{"compound": "interstitial B at the (112)[1-10] symmetric tilt grain boundary in θ-CuAl2", "system": "Γ = 1/0.83 atoms/nm²", "method": "RPBE", "remark": "not checked against measurements; the fracture surfaces are metastable", "Rice-Wang change in work of separation per solute atom, solute at its most stable site on either fracture surface (negative if embrittling) [eV]": -0.30}